Relaxed structures from a DFT study of interstitial H near the interface of Al2O3 on 4H-SiC(0001)

They can include metastable forms and reference structures, such as a clean host or a free molecule. Learned potentials proposed many of the starting structures, and made any amorphous part.

A periodic cell (Al50C75H5O81Si75, net moment 1 μB), relaxed in r2SCAN:
286
Lattice="11.0974 0 0 -0.4268 11.0892 0 0.2194 0.2714 24.2736" pbc="T T T"
Si 5.572 3.239 0.004
C 8.16 0.783 0.115
C 7.342 3.748 0.123
C 5.134 1.432 0.208
C 10.314 3.068 0.217
C 4.21 4.484 0.15
C 6.463 6.644 0.215
C 0.423 8.194 0.209
C 5.572 9.614 0.185
C 0.044 0.081 0.296
C 3.415 7.509 0.297
C 8.662 8.902 0.261
C 2.571 10.466 0.294
C 2.206 2.328 0.375
C 1.274 5.227 0.383
C 9.435 5.965 0.426
Si 6.475 0.251 0.807
Si 8.586 2.506 0.77
Si 4.721 6.184 0.779
Si 6.875 8.386 0.792
Si 0.447 1.831 0.884
Si 7.701 5.434 0.892
Si 1.689 7.004 0.873
Si 3.908 9.201 0.913
Si 0.857 9.884 0.888
Si 8.985 10.671 0.855
Si 3.474 1.067 0.991
Si 2.622 4.047 1.004
Si 9.898 7.685 0.986
Si 10.685 4.729 1.05
H 5.524 3.291 1.894
C 6.453 0.292 2.73
C 8.576 2.514 2.718
C 4.726 6.211 2.723
C 6.891 8.426 2.717
C 3.462 1.053 2.837
C 0.477 1.794 2.781
C 7.707 5.452 2.787
C 1.737 6.955 2.783
C 9.866 7.693 2.843
C 3.878 9.196 2.788
C 0.899 9.913 2.781
C 9.008 10.658 2.756
C 2.604 4.009 2.857
C 10.699 4.73 2.884
C 5.582 3.252 2.978
Si 1.74 0.546 3.423
Si 9.853 1.295 3.393
Si 6.896 2 3.413
Si 8.978 4.223 3.435
Si 6.008 5.01 3.446
Si 3.034 5.746 3.427
Si 8.145 7.19 3.408
Si 5.171 7.938 3.37
Si 2.173 8.68 3.419
Si 10.284 9.429 3.422
Si 7.302 10.15 3.38
Si 4.33 10.902 3.425
Si 3.865 2.77 3.501
Si 0.893 3.502 3.467
Si 0.046 6.466 3.466
C 1.747 0.545 5.314
C 9.858 1.294 5.298
C 6.879 2.013 5.312
C 0.897 3.502 5.344
C 8.991 4.236 5.326
C 6.011 4.999 5.331
C 3.034 5.732 5.323
C 0.045 6.463 5.343
C 8.147 7.199 5.305
C 5.165 7.941 5.282
C 2.177 8.678 5.313
C 10.286 9.429 5.31
C 7.297 10.152 5.285
C 4.315 10.901 5.314
C 3.875 2.765 5.366
Si 6.45 0.291 5.935
Si 0.468 1.775 5.945
Si 8.574 2.513 5.947
Si 5.601 3.261 5.946
Si 7.721 5.481 5.947
Si 4.738 6.227 5.949
Si 9.855 7.701 5.936
Si 6.868 8.431 5.928
Si 3.887 9.171 5.934
Si 0.897 9.908 5.94
Si 9.001 10.656 5.925
Si 3.454 1.034 5.952
Si 2.602 4.006 5.965
Si 10.706 4.734 5.955
Si 1.753 6.956 5.956
C 6.44 0.289 7.818
C 3.457 1.036 7.83
C 0.474 1.772 7.829
C 8.569 2.516 7.833
C 5.605 3.265 7.829
C 2.607 4.001 7.845
C 10.711 4.733 7.838
C 7.731 5.485 7.826
C 4.74 6.223 7.835
C 1.753 6.947 7.84
C 9.857 7.703 7.814
C 6.865 8.432 7.818
C 3.883 9.171 7.83
C 0.902 9.901 7.825
C 9 10.656 7.811
Si 5.171 1.535 8.444
Si 10.717 11.129 8.446
Si 8.136 0.785 8.453
Si 2.185 2.272 8.464
Si 10.28 2.999 8.453
Si 7.308 3.775 8.474
Si 4.321 4.494 8.461
Si 1.322 5.223 8.475
Si 9.435 5.984 8.46
Si 6.453 6.707 8.474
Si 3.457 7.447 8.473
Si 0.467 8.175 8.462
Si 8.571 8.929 8.45
Si 5.59 9.657 8.475
Si 2.604 10.406 8.468
C 8.115 0.78 10.348
C 5.171 1.548 10.313
C 10.268 2.985 10.333
C 9.452 5.999 10.33
C 8.567 8.936 10.329
C 10.722 11.115 10.329
C 2.192 2.277 10.372
C 7.317 3.795 10.387
C 4.322 4.486 10.355
C 1.324 5.204 10.377
C 6.46 6.701 10.36
C 3.449 7.441 10.369
C 0.477 8.161 10.355
C 5.58 9.652 10.38
C 2.604 10.419 10.371
Si 0.469 1.759 10.919
Si 8.55 2.502 10.911
Si 5.616 3.265 10.941
Si 8.992 10.654 10.922
Si 6.401 0.293 10.992
Si 3.483 1.061 10.972
Si 2.618 4.001 10.963
Si 10.687 4.726 10.956
Si 7.782 5.538 11.05
Si 4.757 6.218 10.967
Si 1.744 6.918 10.98
Si 9.853 7.721 10.973
Si 6.869 8.421 11.013
Si 3.872 9.161 10.974
Si 0.901 9.88 10.963
H 0.497 1.708 12.393
O 10.586 4.669 12.539
H 4.723 6.192 12.459
O 6.182 0.348 12.623
O 3.627 1.148 12.648
O 8.432 2.446 12.572
O 5.602 3.193 12.612
O 2.765 4.013 12.644
O 1.824 6.87 12.643
O 9.746 7.897 12.626
O 6.909 8.288 12.612
O 3.755 9.252 12.626
O 0.881 9.682 12.608
O 9.073 10.737 12.556
O 8.005 5.699 12.681
Al 4.25 10.828 13.487
Al 4 2.897 13.579
Al 8.118 7.433 13.567
Al 9.351 4.12 13.664
Al 2.003 8.487 13.687
Al 10.174 9.441 13.699
Al 9.571 1.055 13.759
Al 6.903 2.363 13.761
Al 2.551 5.43 13.936
O 10.325 2.634 14.143
O 10.497 11.135 14.41
O 7.966 1.031 14.609
O 5.137 1.942 14.642
O 7.736 3.772 14.601
O 8.701 8.921 14.621
O 2.712 10.152 14.601
O 3.934 4.4 14.734
O 2.879 7.092 14.732
O 0.466 8.748 14.78
O 2.049 1.714 14.869
Al 1.11 11.087 14.873
O 1.263 4.569 14.964
O 9.76 5.253 15.041
Al 0.708 2.823 15.056
O 5.161 10.45 15.131
O 7.617 6.831 15.239
Al 7.939 5.147 15.729
Al 6.688 11.177 15.775
Al 0.129 5.508 15.979
Al 3.827 9.616 16.06
Al 8.148 8.391 16.22
Al 4.745 1.387 16.256
Al 4.447 4.408 16.419
Al 2.844 7.169 16.489
O 10.969 2.397 16.634
O 0.979 6.895 16.639
Al 0.377 8.621 16.604
O 0.598 10.691 16.611
O 6.24 4.398 16.757
O 4.538 8.007 16.81
O 2.316 8.887 16.846
O 6.407 1.385 16.887
O 7.372 10.015 16.897
O 3.471 11.124 17.01
O 4.06 2.788 17.134
O 9.706 8.453 17.152
O 8.899 5.075 17.306
O 3.26 5.543 17.266
Al 0.245 0.952 17.564
O 0.344 4.711 17.634
Al 6.857 2.951 17.68
Al 10.041 3.576 17.749
O 7.304 7.451 17.708
Al 1.929 10.447 17.853
O 8.535 2.628 18.078
Al 5.638 7.781 18.184
Al 8.679 6.502 18.338
O 1.857 1.106 18.379
Al 1.879 5.176 18.405
O 9.671 11.219 18.541
Al 3.293 2.123 18.579
O 0.586 9.083 18.613
Al 7.124 10.307 18.678
O 5.549 9.472 18.883
Al 9.906 9.096 18.98
O 10.634 2.617 19.231
O 2.381 3.562 19.188
O 6.168 3.467 19.342
O 2.707 9.987 19.343
O 4.636 1.166 19.411
Al 9.152 1.459 19.393
O 9.848 7.257 19.417
O 7.379 0.805 19.535
O 5.365 6.467 19.483
O 8.19 9.3 19.609
O 8.162 5.522 19.734
O 1.693 6.442 19.671
Al 4.316 10.462 19.665
Al 1.782 8.42 19.831
Al 6.498 5.135 19.893
Al 1.022 2.831 20.1
Al 5.913 2.039 20.42
O 3.374 8.116 20.622
Al 9.457 6.295 20.905
O 10.206 9.698 20.948
O 1.502 1.351 21.03
Al 4.445 6.883 21.034
O 9.619 1.153 21.195
O 0.716 4.17 21.187
Al 1.529 5.811 21.419
Al 8.518 9.187 21.405
O 4.508 10.328 21.434
Al 11.153 0.257 21.49
O 4.354 2.5 21.502
O 1.366 9.103 21.518
O 3.443 5.454 21.555
O 7.228 2.333 21.733
O 6.498 5.195 21.721
O -0.052 6.846 21.732
O 8.306 7.399 21.709
O 5.736 7.886 21.837
O 9.296 4.689 21.961
Al 3.026 9.32 22.046
O 7.264 10.357 21.965
Al 2.961 1.413 22.114
Al 8.258 0.939 22.366
Al 7.695 3.97 22.416
Al -0.001 8.521 22.527
Al 5.748 9.596 22.487
Al 3.952 4.032 22.552
Al 6.897 6.798 22.554
Al 10.868 4.196 22.725
O 2.747 10.943 23.043
O 0.391 0.367 23.145
O 3.53 8.043 23.141
O 9.365 9.157 23.12
O 2.626 2.793 23.176
O 1.244 5.251 23.221
H 5.24 1.363 23.443
H 9.708 6.279 23.611

A periodic cell (Al50C75H5O81Si75, charge -1), relaxed in r2SCAN:
286
Lattice="11.0974 0 0 -0.4268 11.0892 0 0.2194 0.2714 24.2736" pbc="T T T"
C 8.167 0.782 0.135
C 4.248 4.324 0.127
C 10.302 3.045 0.238
C 7.294 3.719 0.214
C 6.504 6.632 0.154
C 3.392 7.492 0.208
C 0.413 8.178 0.201
C 5.573 9.621 0.17
C 0.037 0.057 0.296
C 5.162 1.486 0.329
C 8.648 8.884 0.263
C 2.572 10.446 0.293
C 2.185 2.301 0.379
C 1.261 5.2 0.372
C 9.438 5.949 0.438
Si 6.474 0.244 0.81
Si 8.582 2.501 0.802
Si 5.592 3.246 0.841
Si 6.858 8.353 0.765
Si 0.435 1.807 0.889
Si 7.693 5.432 0.884
Si 1.683 6.979 0.853
Si 3.921 9.166 0.88
Si 0.855 9.862 0.879
Si 8.978 10.652 0.856
Si 3.475 1.046 0.981
Si 2.626 4.029 0.987
Si 9.888 7.67 0.982
Si 10.68 4.712 1.056
H 4.736 6.207 1.861
C 6.456 0.276 2.734
C 8.583 2.5 2.74
C 6.882 8.412 2.713
C 3.458 1.038 2.83
C 0.475 1.776 2.786
C 5.589 3.254 2.761
C 2.606 4.007 2.846
C 7.71 5.449 2.793
C 1.742 6.94 2.773
C 9.864 7.682 2.844
C 3.881 9.171 2.769
C 0.901 9.898 2.778
C 9.008 10.643 2.76
C 10.701 4.716 2.891
C 4.729 6.209 2.947
Si 1.742 0.533 3.419
Si 9.852 1.279 3.399
Si 6.876 2.008 3.373
Si 3.901 2.771 3.438
Si 8.978 4.216 3.436
Si 6.025 4.958 3.445
Si 8.14 7.18 3.407
Si 5.182 7.952 3.418
Si 2.177 8.665 3.409
Si 10.285 9.415 3.418
Si 7.302 10.135 3.377
Si 4.329 10.886 3.408
Si 0.897 3.487 3.46
Si 3.011 5.729 3.467
Si 0.045 6.456 3.458
C 1.75 0.534 5.311
C 9.86 1.281 5.303
C 6.871 2.009 5.287
C 3.892 2.76 5.327
C 0.903 3.488 5.341
C 8.997 4.227 5.328
C 6.02 4.968 5.333
C 3.022 5.718 5.349
C 0.048 6.454 5.34
C 8.145 7.191 5.309
C 5.171 7.944 5.317
C 2.182 8.665 5.311
C 10.29 9.418 5.31
C 7.302 10.141 5.286
C 4.315 10.886 5.303
Si 6.451 0.283 5.919
Si 3.461 1.029 5.931
Si 0.471 1.763 5.942
Si 8.571 2.503 5.934
Si 5.605 3.245 5.942
Si 10.712 4.723 5.95
Si 7.725 5.467 5.946
Si 4.743 6.211 5.948
Si 9.856 7.691 5.933
Si 6.875 8.426 5.941
Si 3.888 9.165 5.942
Si 0.902 9.897 5.936
Si 9.004 10.645 5.924
Si 2.609 3.988 5.958
Si 1.751 6.947 5.963
C 6.442 0.281 7.808
C 3.462 1.03 7.817
C 0.479 1.763 7.827
C 8.569 2.506 7.825
C 5.607 3.252 7.827
C 2.614 3.986 7.84
C 10.717 4.723 7.834
C 7.736 5.475 7.826
C 4.746 6.211 7.836
C 1.756 6.94 7.845
C 9.862 7.695 7.813
C 6.873 8.424 7.827
C 3.885 9.165 7.835
C 0.906 9.892 7.822
C 9.004 10.646 7.811
Si 8.138 0.776 8.448
Si 5.174 1.525 8.44
Si 10.282 2.989 8.446
Si 10.721 11.12 8.443
Si 2.19 2.261 8.46
Si 7.31 3.764 8.471
Si 4.326 4.482 8.46
Si 1.329 5.212 8.472
Si 9.44 5.976 8.456
Si 6.459 6.697 8.475
Si 3.463 7.439 8.473
Si 0.471 8.167 8.463
Si 8.578 8.921 8.454
Si 5.595 9.65 8.474
Si 2.607 10.401 8.464
C 8.118 0.771 10.343
C 5.176 1.539 10.309
C 10.271 2.977 10.326
C 9.459 5.993 10.325
C 8.575 8.929 10.331
C 10.727 11.107 10.325
C 2.198 2.269 10.368
C 7.32 3.787 10.385
C 4.327 4.478 10.354
C 1.331 5.196 10.374
C 6.466 6.693 10.361
C 3.456 7.434 10.37
C 0.483 8.154 10.354
C 5.585 9.644 10.379
C 2.609 10.413 10.367
Si 0.474 1.751 10.914
Si 8.554 2.493 10.907
Si 5.619 3.255 10.943
Si 10.693 4.72 10.949
Si 8.998 10.649 10.922
Si 6.405 0.284 10.992
Si 3.488 1.053 10.971
Si 2.623 3.992 10.964
Si 7.79 5.531 11.047
Si 4.763 6.209 10.966
Si 1.751 6.912 10.982
Si 9.861 7.714 10.974
Si 6.876 8.414 11.013
Si 3.877 9.156 10.976
Si 0.907 9.873 10.96
H 0.503 1.704 12.387
O 10.595 4.669 12.531
H 4.73 6.182 12.458
O 6.184 0.337 12.621
O 3.631 1.141 12.643
O 8.435 2.434 12.564
O 5.601 3.183 12.613
O 2.769 4.008 12.643
O 1.834 6.869 12.643
O 9.76 7.893 12.625
O 6.918 8.283 12.61
O 3.756 9.25 12.628
O 0.892 9.678 12.601
O 9.082 10.739 12.555
O 8.018 5.697 12.674
Al 4.256 10.829 13.502
Al 3.986 2.883 13.592
Al 8.131 7.437 13.572
Al 9.362 4.132 13.666
Al 2.023 8.495 13.691
Al 10.195 9.444 13.704
Al 9.581 1.058 13.759
Al 6.91 2.368 13.76
Al 2.564 5.435 13.941
O 10.335 2.639 14.129
O 10.518 11.144 14.401
O 7.973 1.039 14.604
O 5.135 1.928 14.641
O 7.748 3.779 14.582
O 8.719 8.921 14.615
O 2.732 10.168 14.608
O 3.943 4.399 14.733
O 2.893 7.099 14.729
O 2.072 1.736 14.842
O 0.49 8.766 14.78
Al 1.128 11.103 14.89
Al 0.719 2.833 15.044
O 1.269 4.579 14.953
O 9.773 5.256 15.039
O 5.177 10.45 15.136
O 7.63 6.83 15.225
Al 7.929 5.147 15.726
Al 6.697 11.194 15.778
Al 0.141 5.521 15.977
Al 3.855 9.618 16.086
Al 8.174 8.407 16.229
Al 4.752 1.396 16.269
Al 4.458 4.422 16.424
Al 2.866 7.179 16.493
O 10.987 2.398 16.613
O 0.991 6.908 16.627
Al 0.398 8.638 16.61
O 0.623 10.722 16.622
O 6.254 4.383 16.727
O 4.551 8.014 16.811
O 2.327 8.899 16.85
O 6.415 1.399 16.889
O 7.408 10.049 16.884
O 3.494 11.128 17.034
O 4.055 2.801 17.13
O 9.742 8.519 17.132
O 3.25 5.541 17.249
O 8.892 5.066 17.294
Al 0.26 0.98 17.594
O 0.353 4.715 17.62
Al 6.869 2.964 17.697
Al 10.05 3.58 17.727
O 7.34 7.493 17.675
Al 1.937 10.445 17.88
O 8.553 2.627 18.068
Al 5.65 7.754 18.218
O 1.882 1.11 18.397
Al 1.885 5.189 18.406
Al 8.626 6.465 18.357
O 9.686 11.221 18.55
Al 3.298 2.152 18.585
O 0.607 9.088 18.627
Al 7.134 10.322 18.662
O 5.557 9.51 18.84
Al 9.907 9.081 18.97
O 10.675 2.585 19.174
O 2.376 3.575 19.206
O 6.176 3.459 19.34
O 4.627 1.218 19.435
Al 9.165 1.462 19.387
O 5.44 6.433 19.363
O 9.819 7.244 19.389
O 2.744 9.971 19.359
O 7.389 0.824 19.534
O 8.186 9.312 19.592
Al 4.347 10.506 19.625
O 8.167 5.465 19.743
O 1.641 6.446 19.655
Al 1.809 8.38 19.836
Al 6.459 5.153 19.911
Al 1.017 2.827 20.107
Al 5.936 2.063 20.442
O 3.373 8.08 20.681
Al 9.417 6.283 20.9
O 1.519 1.351 21.034
O 10.164 9.7 20.957
O 9.656 1.215 21.192
O 0.626 4.151 21.179
Al 1.437 5.79 21.396
Al 8.472 9.183 21.391
O 4.495 10.456 21.408
Al 11.161 0.245 21.477
O 1.322 9.18 21.474
O 4.39 2.544 21.585
O 3.236 5.428 21.636
O 8.261 7.396 21.648
O 6.506 5.127 21.727
O 11.013 6.868 21.706
O 7.208 2.348 21.793
Al 4.231 7.027 21.771
O 5.79 8.138 21.777
Al 2.987 9.46 21.938
O 9.254 4.692 22.029
O 7.311 10.455 21.954
Al 2.977 1.437 22.118
Al 8.306 1.002 22.384
Al 6.793 6.844 22.448
Al 7.652 3.985 22.507
Al -0.028 8.542 22.5
Al 5.779 9.758 22.456
Al 3.86 4.029 22.577
Al 10.816 4.162 22.742
O 2.738 10.981 23.044
O 0.348 0.324 23.142
O 3.339 8.153 23.07
O 9.33 9.115 23.119
O 2.535 2.788 23.17
O 1.138 5.25 23.231
H 5.359 1.77 23.508
H 9.7 6.267 23.623
Si 4.93 6.38 24.075

A periodic cell (Al50C75H5O81Si75, net moment 1 μB), relaxed in r2SCAN:
286
Lattice="11.0974 0 0 -0.4268 11.0892 0 0.2194 0.2714 24.2736" pbc="T T T"
C 8.168 0.782 0.118
C 10.317 3.065 0.215
C 7.308 3.733 0.201
C 4.272 4.424 0.164
C 6.477 6.642 0.213
C 0.427 8.193 0.203
C 5.575 9.613 0.174
C 0.047 0.076 0.289
C 5.164 1.498 0.301
C 3.418 7.5 0.267
C 8.667 8.899 0.256
C 2.577 10.463 0.28
C 2.203 2.321 0.366
C 1.28 5.224 0.368
C 9.449 5.965 0.422
Si 4.731 6.179 0.747
Si 6.475 0.25 0.798
Si 8.597 2.507 0.785
Si 5.602 3.251 0.821
Si 6.882 8.385 0.785
Si 0.449 1.826 0.878
Si 7.719 5.435 0.897
Si 1.693 7.002 0.863
Si 3.913 9.193 0.895
Si 0.863 9.883 0.88
Si 8.99 10.668 0.851
Si 3.482 1.059 0.977
Si 2.624 4.041 0.986
Si 10.694 4.727 1.047
Si 9.904 7.685 0.984
C 6.461 0.281 2.72
C 8.594 2.508 2.721
C 5.611 3.239 2.72
C 4.729 6.236 2.675
C 6.899 8.426 2.709
C 3.465 1.05 2.822
C 0.481 1.789 2.774
C 2.586 4.008 2.824
C 7.719 5.458 2.785
C 1.741 6.955 2.772
C 9.872 7.693 2.839
C 3.88 9.195 2.771
C 0.906 9.913 2.773
C 9.014 10.654 2.751
C 10.705 4.729 2.879
Si 1.75 0.547 3.414
Si 9.861 1.289 3.39
Si 6.889 2.011 3.357
Si 3.91 2.796 3.429
Si 8.984 4.223 3.429
Si 5.991 4.978 3.38
Si 3.048 5.739 3.408
Si 8.15 7.189 3.403
Si 5.178 7.941 3.351
Si 2.178 8.678 3.407
Si 10.291 9.428 3.414
Si 7.309 10.148 3.373
Si 4.334 10.902 3.408
Si 0.894 3.498 3.455
Si 0.053 6.466 3.457
H 4.358 4.531 4.128
C 1.753 0.545 5.305
C 9.864 1.291 5.293
C 6.878 2.018 5.272
C 3.896 2.762 5.325
C 0.904 3.499 5.333
C 9.002 4.235 5.317
C 6.023 4.989 5.302
C 3.035 5.737 5.318
C 0.051 6.462 5.335
C 8.153 7.201 5.298
C 5.172 7.939 5.268
C 2.182 8.679 5.303
C 10.293 9.429 5.304
C 7.305 10.151 5.277
C 4.321 10.896 5.297
Si 6.455 0.294 5.913
Si 3.463 1.032 5.928
Si 0.474 1.773 5.937
Si 8.576 2.512 5.927
Si 5.613 3.255 5.931
Si 2.611 4 5.947
Si 10.715 4.732 5.946
Si 7.734 5.48 5.93
Si 4.748 6.228 5.937
Si 1.754 6.961 5.949
Si 9.861 7.702 5.929
Si 6.874 8.432 5.918
Si 3.894 9.169 5.921
Si 0.903 9.909 5.931
Si 9.007 10.655 5.919
C 6.445 0.292 7.8
C 3.464 1.039 7.812
C 0.48 1.772 7.821
C 8.572 2.515 7.817
C 5.612 3.264 7.815
C 2.615 3.998 7.829
C 10.717 4.732 7.829
C 7.736 5.484 7.813
C 4.748 6.222 7.824
C 1.758 6.948 7.833
C 9.863 7.703 7.807
C 6.87 8.432 7.809
C 3.889 9.171 7.819
C 0.908 9.901 7.817
C 9.005 10.655 7.805
Si 8.14 0.785 8.442
Si 5.176 1.535 8.431
Si 10.283 2.998 8.442
Si 4.327 4.493 8.447
Si 8.576 8.929 8.443
Si 10.722 11.129 8.438
Si 2.191 2.271 8.452
Si 7.314 3.774 8.462
Si 1.329 5.221 8.464
Si 9.441 5.984 8.45
Si 6.46 6.707 8.464
Si 3.464 7.448 8.462
Si 0.472 8.175 8.456
Si 5.596 9.659 8.462
Si 2.61 10.408 8.456
C 8.118 0.78 10.338
C 5.176 1.549 10.302
C 10.27 2.985 10.324
C 4.327 4.486 10.343
C 9.456 6 10.322
C 8.571 8.936 10.322
C 10.726 11.115 10.323
C 2.197 2.277 10.362
C 7.321 3.795 10.378
C 1.329 5.204 10.368
C 6.466 6.701 10.351
C 3.455 7.441 10.361
C 0.481 8.162 10.351
C 5.584 9.653 10.37
C 2.609 10.421 10.361
Si 0.474 1.76 10.91
Si 8.553 2.501 10.904
Si 5.62 3.265 10.931
Si 10.691 4.726 10.949
Si 8.995 10.655 10.914
Si 6.404 0.293 10.985
Si 3.487 1.063 10.964
Si 2.623 4.001 10.954
Si 7.787 5.538 11.042
Si 4.762 6.217 10.957
Si 1.75 6.918 10.973
Si 9.856 7.722 10.968
Si 6.873 8.421 11.005
Si 3.876 9.163 10.966
Si 0.905 9.881 10.957
H 0.503 1.712 12.385
H 4.728 6.189 12.448
O 10.588 4.673 12.533
O 9.071 10.739 12.549
O 6.181 0.347 12.617
O 3.63 1.153 12.642
O 8.431 2.442 12.565
O 5.605 3.195 12.603
O 2.77 4.017 12.636
O 1.83 6.872 12.638
O 9.746 7.9 12.622
O 6.91 8.286 12.605
O 3.754 9.255 12.619
O 0.886 9.686 12.603
O 8.009 5.698 12.676
Al 4.249 10.83 13.482
Al 4.005 2.904 13.57
Al 8.116 7.434 13.565
Al 9.351 4.128 13.661
Al 2.005 8.492 13.682
Al 10.167 9.445 13.696
Al 9.565 1.06 13.752
Al 6.903 2.367 13.757
Al 2.55 5.435 13.931
O 10.322 2.638 14.135
O 10.489 11.138 14.407
O 7.962 1.035 14.609
O 5.137 1.951 14.64
O 7.735 3.777 14.595
O 8.697 8.92 14.621
O 2.714 10.156 14.602
O 3.933 4.404 14.731
O 2.876 7.097 14.731
O 0.467 8.761 14.778
O 2.041 1.71 14.871
Al 1.102 11.083 14.87
O 1.262 4.572 14.96
O 9.758 5.251 15.049
Al 0.704 2.824 15.052
O 5.156 10.46 15.135
O 7.615 6.831 15.241
Al 7.934 5.146 15.73
Al 6.686 11.185 15.78
Al 0.132 5.511 15.979
Al 3.825 9.623 16.067
Al 8.143 8.392 16.223
Al 4.74 1.392 16.253
Al 4.441 4.411 16.417
Al 2.84 7.175 16.49
O 10.957 2.403 16.629
O 0.975 6.902 16.636
Al 0.371 8.629 16.605
O 0.589 10.694 16.612
O 6.232 4.396 16.756
O 4.532 8.011 16.822
O 6.4 1.389 16.895
O 2.313 8.896 16.852
O 7.365 10.02 16.901
O 3.473 11.132 17.023
O 4.053 2.791 17.136
O 9.701 8.469 17.151
O 8.882 5.07 17.316
O 3.253 5.547 17.267
Al 0.232 0.958 17.56
O 0.34 4.715 17.634
Al 6.849 2.957 17.689
Al 10.034 3.579 17.747
O 7.289 7.451 17.716
Al 1.92 10.459 17.853
O 8.528 2.63 18.083
Al 5.625 7.782 18.205
O 1.845 1.118 18.372
Al 1.873 5.183 18.409
Al 8.642 6.482 18.358
O 9.656 11.229 18.538
Al 3.28 2.131 18.579
O 0.578 9.078 18.613
Al 7.117 10.316 18.684
O 5.539 9.486 18.886
Al 9.896 9.083 18.977
O 10.631 2.62 19.227
O 2.378 3.572 19.201
Al 9.147 1.466 19.396
O 6.16 3.462 19.352
O 9.822 7.244 19.417
O 2.686 10.017 19.354
O 4.601 1.193 19.47
O 5.356 6.462 19.512
O 7.366 0.816 19.552
O 8.182 9.302 19.609
O 1.689 6.448 19.678
Al 4.304 10.475 19.669
O 8.132 5.511 19.762
Al 1.778 8.427 19.826
Al 6.471 5.118 19.939
Al 1.012 2.841 20.105
Al 5.922 2.047 20.447
O 3.384 8.14 20.591
Al 9.433 6.288 20.919
O 10.203 9.704 20.941
O 1.516 1.368 21.033
Al 4.421 6.896 21.056
O 9.617 1.165 21.197
O 0.676 4.184 21.18
Al 1.502 5.817 21.422
Al 8.515 9.186 21.405
O 4.514 10.334 21.433
Al 11.155 0.264 21.483
O 1.364 9.09 21.514
O 4.423 2.557 21.596
O 3.418 5.473 21.594
O 11.02 6.847 21.73
O 8.281 7.397 21.705
O 7.206 2.34 21.786
O 6.444 5.146 21.776
O 5.726 7.881 21.85
O 9.25 4.69 22.009
Al 3.023 9.337 22.032
O 7.269 10.362 21.964
Al 2.984 1.44 22.117
Al 8.261 0.944 22.378
Al 7.659 3.957 22.511
Al -0.006 8.523 22.527
Al 5.753 9.6 22.482
Al 3.936 4.064 22.606
Al 6.883 6.785 22.561
Al 10.843 4.199 22.729
O 2.75 10.96 23.028
O 0.384 0.349 23.137
O 3.508 8.039 23.113
O 9.365 9.145 23.113
O 2.598 2.817 23.164
O 1.223 5.258 23.212
H 5.354 1.75 23.481
H 9.72 6.285 23.608
